DFT results

formula & symmetry & functional & remark & result \\
\hline
hexagonal hafnium monoxide & No. 189 & DFT (PBEsol) & - & highest zone-centre vibration of the computed cell 557.3 cm⁻¹ \\
tetragonal Mo3Sn & No. 123 & HSE06 hybrid DFT & - & energy of formation 0.31 eV/atom \\
Li2SiS3 & Cc & DFT (PBEsol) & doubtful & hole mass (harmonic mean over directions) 1.965 m_e \\
Ru3RhSn8 & P422 & AM05 & - & density of states within about 0.4 eV of the Fermi level 0.571 states/eV per atom \\